With DFT-r2SCAN, we obtain for Mg1 Pt4 Sr2 Zn3 (P-4m2) a stiffness coefficient c11 of 133 GPa, a stiffness coefficient c12 of 55.6 GPa, a stiffness coefficient c13 of 83.9 GPa, a stiffness coefficient c33 of 141 GPa, a stiffness coefficient c44 of 34.0 GPa and a stiffness coefficient c66 of 30.6 GPa.
With r2SCAN+rVV10, we obtain for Bi1 Sn4 Te5 (I4/m) (remark: elastically unstable) a stiffness coefficient c11 of 87.7 GPa, a stiffness coefficient c12 of 41.3 GPa, a stiffness coefficient c13 of 14.1 GPa, a stiffness coefficient c33 of 106 GPa, a stiffness coefficient c44 of 1.1 GPa and a stiffness coefficient c66 of 15.6 GPa.
Calculations on Au2 Pt1 Sc4 Zn1 (R-3m) with DFT-r2SCAN yield a stiffness coefficient c11 of 177 GPa, a stiffness coefficient c12 of 90.3 GPa, a stiffness coefficient c13 of 71.9 GPa, a stiffness coefficient c33 of 185 GPa, a stiffness coefficient c44 of 36.2 GPa and a stiffness coefficient c14 of -9.3 GPa.
With r2SCAN+rVV10, we obtain for I1 O1 Sc1 (C2/m) a stiffness coefficient c11 of 35.3 GPa, a stiffness coefficient c12 of 8.1 GPa, a stiffness coefficient c13 of 12.9 GPa, a stiffness coefficient c22 of 136 GPa, a stiffness coefficient c23 of 36.7 GPa and a stiffness coefficient c33 of 119 GPa.
With r2SCAN+rVV10, we obtain for La4 P2 Sb1 Se1 (P2/m) a stiffness coefficient c46 of 20.8 GPa.
Calculations on Al1 In1 Sb2 (I-42d) with r2SCAN+rVV10 yield a stiffness coefficient c11 of 76.3 GPa, a stiffness coefficient c12 of 39.4 GPa, a stiffness coefficient c13 of 39.6 GPa, a stiffness coefficient c33 of 76.3 GPa, a stiffness coefficient c44 of 35.3 GPa and a stiffness coefficient c66 of 35.3 GPa.
Calculations on Cu1 Mg4 Pd3 (R-3m) with DFT-r2SCAN yield a stiffness coefficient c11 of 162 GPa, a stiffness coefficient c12 of 71.4 GPa, a stiffness coefficient c13 of 54.9 GPa, a stiffness coefficient c33 of 178 GPa, a stiffness coefficient c44 of 27.8 GPa and a stiffness coefficient c14 of -23.8 GPa.
Calculations on Mg14FeCrO16 (Pmmm) with r2SCAN+U yield a stiffness coefficient c44 of 132 GPa, a stiffness coefficient c55 of 131 GPa and a stiffness coefficient c66 of 146 GPa.